{"compound": "an O vacancy in amorphous In-La oxide (In:La = 5:1)", "system": "mean over sites", "method": "DD-PBE0 + transition-state theory with r²SCAN prefactors", "remark": "a learned potential made the glass; not checked against measurements", "common logarithm of the vacancy jump frequency in s⁻¹ over the lowest barrier, charge state +2, at 400 °C": 9.9}
{"compound": "corundum (Al2O3)", "system": "Ga_{Al}–Si_{Al} center, charge 0, spin 1/2, about C3 symmetry, nucleus: O with 4 Al at 1.82 to 2.02 Å, 4.17 Å from the atom with the most spin, mean of 3 alike", "method": "r²SCAN on HSE06 geometries", "remark": "this charge is never the stable one; in a test radical the isotropic part was over 25% off the all-electron value", "¹⁷O hyperfine coupling (Axx + Ayy + Azz)/3 [MHz]": -10.2, "¹⁷O anisotropic hfi parameter (A∥ − a)/2 [MHz]": -0.72}
{"compound": "gaseous AuCl", "system": "name: gold monochloride", "method": "binary-encounter-Bethe (BEB) theory on G0W0 levels//ωB97X-D3(BJ)", "remark": "not checked against measurements", "total electron-impact ionization cross section Q_ion(100 eV) [Å²]": 9.98, "total electron-impact ionization cross section Q_ion(200 eV) [Å²]": 8.00, "total electron-impact ionization cross section Q_ion(500 eV) [Å²]": 4.76, "total electron-impact ionization cross section Q_ion(1000 eV) [Å²]": 2.90}
{"compound": "diffusion of the pair of substitutional Cl and a vacancy on N sites along the (11-22) twin boundary in WC-type TaN", "method": "RPBE", "remark": "not checked against measurements", "migration energy along [1-100] [eV]": 3.19, "migration energy along [11-2-3] [eV]": 2.95}
{"compound": "hexagonal GaN", "system": "F_{i}–H_{i} center, net spin 0 μB at charge +2 and 1 μB at charge +1", "method": "HISS", "remark": "the same atoms are lower as another defect; it has rearranged away from the named sites", "generalised configuration coordinate offset ΔQ between the +2 and +1 charge states [amu^½ Å]": 7.78, "maximum atomic displacement between charge states +2 and +1 [Å]": 1.01}
{"compound": "zinc-blende InP", "system": "point defect Mn_{In}, in its lowest form at each charge", "method": "r²SCAN", "elastic dipole P at charge -1, Fermi level at the valence band maximum, with Pij = P δij (positive for expansion of the host) [eV]": -3.5}
{"compound": "Si nitride Si-N bond cleavage by OH⁻ (Si(OH)3-NHSiH3 cluster, aqueous phase)", "system": "2 further explicit waters, etchant at 1 mol/L, associative path", "method": "PBE0-D3(BJ)/SMD//B3LYP-D4", "remark": "this method missed its lab check; the change with temperature is unreliable; ωB97M-V's Si-N barriers are far below those from measured etch rates", "decadic logarithm of the Eyring–Polanyi rate per bond in s⁻¹ at 80 °C with etchant at 1 mol dm⁻³": 4.4}
{"compound": "reaction SiH2I2* → SiH2I* + I* on Si-terminated TaSi2(10-12) precovered with 7.9 CH3O per nm²", "system": "1.53 nm² cell", "method": "harmonic transition-state theory on RPBE//rev-vdW-DF2", "remark": "the layer has a lower arrangement that the search missed; the surface itself rearranges; counts from the reactant's rearranged layer; the top may be too high, as its layer is in a higher form than the reactant's; the search may have missed a lower arrangement of the layer; may include a further rebuilding of the surface; the barrier may be far too high, as the top wasn't joined to the reactant; no saddle, as the path falls straight to the products; further bonds break past the saddle", "log10 γ (reaction probability per gas-phase collision with the surface, no blocking by the layer, 300 °C)": -30.1}
{"compound": "bare Cu(111)", "system": "C atom (in CO; bonded to O, and to 3 Cu of the surface) of the adsorbed product of the step CCTBA → CO* + C11H10Co2O5* (CCTBA dissociates at its Co-C bond), coverage 1.14 per nm²", "method": "r²SCAN+rVV10", "remark": "the product may have lower forms", "r(C-O) [Å]": 1.17, "length of the shortest bond from carbon to surface copper [Å]": 2.01, "longest C–Cu(surf) bond length [Å]": 2.04, "z coordinate relative to the highest non-hydrogen atom of the slab without adsorbate [Å]": 1.4}
{"compound": "Si2H6 on anatase TiO2(101) fluorinated to 5.2 nm⁻² terminal F plus 5.2 nm⁻² bridging F", "system": "coverage 0.86 per nm², intact", "method": "rev-vdW-DF2//r²SCAN+rVV10", "remark": "not checked against measurements; at best metastable, as a reacted form is lower in r2SCAN+rVV10", "adsorption energy (negative if bound) [eV]": -0.24}
{"compound": "HfO2/SiO2 bilayer on (110) silicon", "system": "O atom (bonded to 3 Hf at 2.01 to 2.04 Å; 2.2 Å from the defect's centre; 1.3 Å into the amorphous HfO2 from the SiO2/HfO2 interface nearest the channel's upper face) at an O vacancy (charge 0; 0.6 Å into the amorphous SiO2 from the SiO2/HfO2 interface nearest the channel's upper face) in a stack", "method": "r²SCAN ΔSCF on HSE06 geometries", "remark": "atoms' shifts narrowly missed their lab check; one small model of the interface; includes this model's interface dipole", "O 1s core-level shift relative to the mean binding energy inside the defect-free amorphous SiO2 on the channel's upper face [eV]": -1.42}
{"compound": "monoclinic ZrO2", "space_group": "P21/c", "system": "C on O's site next to Si on Zr's site, charge +3, spin 1/2, on the O site with 3 Zr at a mean 2.09 Å, about C1 symmetry, nucleus: Zr with 7 O at 2.03 to 2.35 Å, 3.37 Å from the atom with the most spin", "method": "r²SCAN on HSE06 geometries", "remark": "the isotropic part is numerically unsure by about 3 MHz; the isotropic part lacks core polarization; in a test radical the isotropic part was over 25% off the all-electron value", "a_iso(⁹¹Zr) [MHz]": -4.82}
{"compound": "α-cristobalite SiO2(101) with 4.9 single silanols per nm²", "system": "band of the O-H stretch of hydrogen-bonded OH bonded to Si (the lower in wavenumber of 2 such; one mode per cell) at the reacting site after the step Hf-O-H* + GaMe3 → Hf-O-GaMe2* + CH4 (earlier: HfCl4 binds at O-H and loses Cl as HCl, then H2O replaces the grafted group's Cl with OH, releasing HCl (three times)), 1.6 nm² cell", "method": "r²SCAN+rVV10", "remark": "not checked against measurements; the product may have lower forms", "infrared intensity per cell for polarization perpendicular to the surface [km/mol]": 410}
{"compound": "perovskite BaTiO3 with 1 In_Ti and 1 Nb_Ti substitutions in 8 formula units", "system": "lowest arrangement found, stress-free, space group Cm, pseudocubic axes a ≤ b ≤ c, single domain at 0 K and fixed strain", "method": "LDA", "remark": "the same calculation in r2SCAN+rVV10 missed its lab check; the cell is polar, so this may be a frozen ferroelectric's response", "smallest principal component of the static permittivity tensor": 33.4, "principal static dielectric constant ε2 (ε1 ≤ ε2 ≤ ε3)": 82.5, "highest principal value of the static permittivity tensor": 98.1}
{"compound": "gas-phase silylation Mo(CH2CHCH2)Cp(CO)2 + SiHCl3 → Mo(SiCl3)Cp(CO)2 + CH3CHCH2", "method": "r²SCAN-D4//ωB97X-D3(BJ)", "remark": "not checked against measurements; DFT didn't confirm the whole path; part of the path wasn't followed, so the barrier may be higher", "enthalpy of the singlet transition state relative to the separated reactants at 298 K [kJ mol⁻¹]": 85.4}
{"compound": "non-crystalline Ga2O3", "system": "O atom (bonded to 3 Ga at 1.86 to 1.93 Å) (the lower in coupling of 2 such), defect-free, quenched sample 6", "method": "r²SCAN with semicore states", "remark": "such values missed their lab check; a learned potential made the glass", "¹⁷O quadrupolar coupling constant C_Q [MHz]": 5.46}